First-principles data

r2SCAN+rVV10 predicts that C-doped monoclinic Hf₀.₅Zr₀.₅O₂ (P21/c) with C on 1.56% of anion sites and charge-compensating vacancies on 1.56% of O sites (fully relaxed Hf₁₆Zr₁₆CO₆₂ supercell, one special quasi-random structure) has a Z*(Hf), mean of 5.14 e, a Z*(Zr), mean of 5.21 e, a Z*(O), mean of -2.62 e and a Z*(C), mean of -3.42 e.